Simulation summary

formula & case & method & minimum P-W distance [Å] & net Bader charge of the P solute atom [e] & normal expansion relative to the clean grain boundary [Å] \\
\hline
P at the Σ9 symmetric tilt GB in bcc W with boundary plane (114) and tilt axis [1-10] & interstitial, 2.35 solute atoms per nm² & r2SCAN & 2.38 & -1.11 & 0.22 \\